Computed values

[r2SCAN] BaZnSe2 (Cmc21): magnetization M = 0.00 μB/atom
[r2SCAN+rVV10] Li₅Hg₂Bi₅ (No. 99): theoretical density = 8.67 g/cm3, ΔE vs. competing phases = 26 meV atom⁻¹, cohesive energy per atom = 2.18 eV per atom, DOS at the Fermi level = 0.28 per eV per atom
[r2SCAN+rVV10] MnAs4 (P21/c): formation energy per atom = -0.15 eV per atom
[r2SCAN] cubic antiperovskite La₃AlN: theoretical density = 5.73 g/cm3, ΔE vs. competing phases = -80 meV atom⁻¹, cohesive energy per atom = 4.92 eV per atom, DOS at the Fermi level = 0.46 per eV per atom
[crystal optics for second-harmonic generation (r2SCAN's bands, shifted to HSE06's gap)] Zn2TiSnO6 (R3), wavelength: 800: Δn at 800 nm = 0.050, shortest phase-matching SHG output wavelength = 570 nm
[a calculation of effective masses (r2SCAN on HSE06's structure, without spin-orbit coupling)] NaAlS₂ (No. 166): average hole effective mass = 1.20 mₑ, electron DOS mass = 1.02 mₑ, lightest principal electron mass = 0.35 mₑ, largest principal value of the conduction-band effective mass tensor = 0.90 mₑ, energy separation to the next conduction band at the CBM = 2.02 eV, valence-band DOS effective mass = 6.03 mₑ
[r2SCAN] SrMg₂In₂N₄ (No. 8): theoretical density = 5.20 g/cm3, ΔE vs. competing phases = 29 meV atom⁻¹, cohesive energy per atom = 3.81 eV per atom
[an optimally tuned hybrid with spin-orbit coupling] BiI₂Cl (No. 12): calculated bandgap energy = 2.19 eV